PBEsol predicts that interstitial N at the Σ5 (210)[001] symmetric tilt grain boundary in fluorite NiSi2 (one solute atom per 1.30 nm²) (remark: not checked against measurements) has a ΔE_seg for the preferred segregation site, vs an interstitial site in bulk NiSi2 (<0 = bound) of -2.44 eV.
r²SCAN gives interstitial B at the coincidence interface of Si-terminated NiSi2(111) with Ti-terminated TiN(111) (one solute atom per 0.88 nm², matched at 7:12 surface cells, rotated by 10.9°, TiN strained by -2.8% and -2.8%) (remark: not checked against measurements; an idealized interface, with no sites tried inside the TiN) a ΔE_seg for the preferred segregation site, vs an interstitial site in bulk NiSi2 (<0 = bound) of -3.30 eV.